{"compound": "hydroxyl-terminated α-Al2O3(0001) at a bridging OH coverage of 15.3 nm⁻²", "system": "Al atom (in C4H10AlO3; bonded to 2 C and O, and to 2 O of the surface) of the adsorbed product of the step O-AlEt2* + O3 → O-AlEt(CH2CH2-OOOH)* (earlier: AlEt3 monomer binds at O-H and loses Et as C2H6), coverage 0.73 × 10¹⁴ cm⁻²", "method": "PBEsol ΔSCF on r2SCAN+rVV10 geometries", "remark": "its lab check passed, but had no case like this; its calibration, in a metal, may not carry over; the product may have lower forms", "Al 2p3/2 core-level binding energy (CLBE, from the surface's pre-adsorption vacuum level, aligned to one measured peak) [eV]": 77.06}